{"formula": "MnFePtCo", "sg": "Imm2, orthorhombic", "xc": "DFT-LDA", "net magnetization [μB/atom]": 0.00}
{"formula": "Pb5Sn2Se7", "sg": "Immm, orthorhombic", "case": "Immm ordered phase, 29% dissimilar pairs", "xc": "r2SCAN meta-GGA", "energy difference ΔE with respect to the Immm arrangement having 43% dissimilar-atom pairs [meV per atom]": -0.166}